At the LDA level, Ti<sub>4</sub>NiGaN<sub>2</sub> [P-6m2] (-1% axial strain in the [1-100] direction) shows a density of states within about 0.2 eV of the Fermi level of 0.738 states/eV per atom.